DFT results

[r²SCAN] ZrPd2Zn in P6_3/mmc, spin-restricted: formation energy from the elements = -0.7 eV/atom
[r²SCAN] Sr2Y2Fe4O11 in Pm: formation energy from the elements = -2.6 eV/atom
[r2SCAN+U] La2TiVO6 in C2/m: formation energy from the elements = -3.4 eV/atom
[r²SCAN] GdOs2 in P63/mmc: formation energy from the elements = -0.2 eV/atom
[r²SCAN] EuGdN2 in P4/nmm: formation energy from the elements = -1.4 eV/atom
[GGA-PBE] NdNbB2S in P3m1: formation energy from the elements = -0.9 eV/atom
[GGA-PBE] Cs5GdS4 in I222: formation energy from the elements = -1.3 eV/atom
[GGA-PBE] A15 Cr3Ir: formation energy from the elements = -0.1 eV/atom
[GGA-PBE] TaVRu2 in P4/mmm: formation energy from the elements = -0.3 eV/atom
[HSEsol] BiTh3Se4Cl in Pm: formation energy from the elements = -1.8 eV/atom
[r²SCAN] BaRh2SnGe in I4mm: formation energy from the elements = -0.7 eV/atom
[r2SCAN+D4] WAs2Te2 in P3m1: formation energy from the elements = 0.0 eV/atom
[r²SCAN] Lu5Os3Ir8B2 in Amm2: formation energy from the elements = -0.7 eV/atom
[r2SCAN+U] V5O6 in P-1: formation energy from the elements = -2.3 eV/atom
[r²SCAN] KNaThF6 in P-3: formation energy from the elements = -3.9 eV/atom
[r²SCAN] Ca2Fe2O5 in Pmc2_1: formation energy from the elements = -2.4 eV/atom; vs experimental value: Ca2Fe2O5 (Pnma): formation enthalpy = -2.4636 eV/atom (298 K)